| Formula | Space group | System | Theory | Nitrogen-14 hyperfine interaction tensor eigenvalue closest to zero [MHz] | Principal component of A(¹⁴N) with the second-largest magnitude [MHz] | Largest-magnitude principal component of the nitrogen-14 hyperfine interaction [MHz] | Core polarisation term of the ¹⁴N isotropic HFCC [MHz] |
|---|---|---|---|---|---|---|---|
| beta-N4Si3 | - | N vacancy defect, charge 0, spin 1/2, on the N site with 3 Si at a mean 1.73 Å, about Cs symmetry, nucleus: N with 3 Si at 1.73 Å, 4.37 Å from the atom with the most spin, mean of 2 alike | hybrid DFT (HSE06) | 1.88 | 1.89 | 2.67 | -0.19 |
| wurtzite GaN | P63mc | interstitial Fe, charge +3, spin 5/2, about C3v symmetry, nucleus: N with 1 Fe at 1.94 Å and 4 Ga at 2.05 to 2.15 Å, 1.94 Å from the atom with the most spin, mean of 3 alike | hybrid DFT (HSE06) | 4.93 | 5.50 | 5.94 | -2.52 |